First-principles data

CsScSn2O6 (P-31m) / r2SCAN+rVV10 / energy of formation: -2.3 eV/atom